DFT results

compound; symmetry; method; birefringence at 589 nm, if that lies below the direct gap; refractive index at 589 nm, if that lies below the direct gap
tin oxide SnO; Fm3̄, no. 202; r²SCAN with independent particles and HSE06's gap, at 589 nm; 0.000; 1.88
tin molybdenum oxide SnMoO₄; P2₁3, no. 198; r²SCAN with independent particles and HSE06's gap, at 589 nm; 0.000; 2.25
cesium palladium sulfide Cs₂PdS₂; Immm, no. 71; r²SCAN+rVV10 with independent particles and HSE06's gap, at 589 nm; 0.760; 2.49
Rb₂RhCl₄F; P4/mmm, no. 123; r²SCAN+rVV10 with independent particles and HSE06's gap, at 589 nm; 0.189; 1.78
potassium oxide K₂O₂; Cmce, no. 64; r²SCAN with independent particles and HSE06's gap, at 589 nm; 0.116; 1.59
In2(BF4)F; P-1; r²SCAN with independent particles and HSE06's gap, at 589 nm; 0.133; 1.96
vacancy-ordered double perovskite Cs₂SnCl₆; Fm3̄m, no. 225; r²SCAN+rVV10 with independent particles and HSE06's gap, at 589 nm; 0.000; 1.77
Li2TcN3; Cmc21; r²SCAN with independent particles and HSE06's gap, at 589 nm; 0.207; 2.87
ordered Hg₀.₅Zn₁.₅GeS₄; C2, no. 5; r²SCAN with independent particles and HSE06's gap, at 589 nm; 0.030; 2.50
β-NaFeO2-type ZnGeN₂; -; r²SCAN with independent particles and HSE06's gap, at 589 nm; 0.023; 2.31
CsGeBr₂Cl; Cmcm, no. 63; r²SCAN+rVV10 with independent particles and HSE06's gap, at 589 nm; 0.135; 2.23
SiICl; C2/m, no. 12; r²SCAN+rVV10 with independent particles and HSE06's gap, at 589 nm; 0.787; 2.36